Calculated properties

When an O atom (bonded to H and C, and to Hf of the surface) of intact adsorbed CF3COOH on amorphous HfO2 with 6.7 OH groups/nm² (areal coverage of 0.84 per square nanometer) is calculated with r²SCAN ΔSCF on r²SCAN+rVV10 geometries (remark: its lab check passed, but had no case like this; one small patch, and a learned potential made the glass; at best metastable, as a reacted form is lower; a bond of the surface opens), the oxygen 1s ionisation energy referred to the adsorbate-free surface's vacuum level after calibration against a single measured line is 537.62 eV, the O 1s core-level shift with respect to the substrate line is 3.27 eV, the initial-state term of ΔEB(O 1s) relative to the substrate line is 2.02 eV and the final-state term of ΔEB(O 1s) relative to the substrate peak is 1.25 eV.
We ran PBEsol + Landauer transport on the (30-32)[1-210] symmetric tilt grain boundary in hcp Os (remark: the same calculation in r2SCAN missed its lab check) and found that its AR is 0.984 fΩ m², its mean electron reflection probability is 55.5 % and its conductance per area from the Landauer formula is 0.5642 ×10¹⁵ S/m².